Calculated properties

crystal, case, functional, remark, result
glassy Hf2Si2O5N2, "reaction Hf-N + H2O → Hf-OH + H-N of one molecule with one Hf-N bond, at one 2.08 Å bond picked for a low transition state and for a low product, with the attacked Hf bonded to 3 N and 2 O, and the leaving N to 1 Si and 2 Hf at angles of 97° and 117° to the bond", rev-vdW-DF2 on r²SCAN+rVV10 geometries, "barely checked against measurements; a learned potential made the glass; other bonds change too; probably about 0.2 eV too low, to judge by coupled cluster on molecules; the search is unsure in glasses with a metal; the attacked bond doesn't fully break", transition-state energy (relative to the free gas and the empty glass) -0.56 eV
"Si(100)-(2×1), with one H on each dimer atom", "reaction Si-H* + MoO2Cl2 → Si-MoO2Cl* + HCl (with one of its O inserted into a bond of the surface), 1.18 nm² cell", optB88-vdW//r²SCAN+rVV10, r2SCAN+rVV10 missed its lab check on barriers; a spin crossing wasn't calculated; a structure isn't fully relaxed; other bonds change too; the saddle may be that of another motion, transition-state energy (relative to the separated reactants) 0.57 eV; largest barrier from a minimum on the path itself 1.21 eV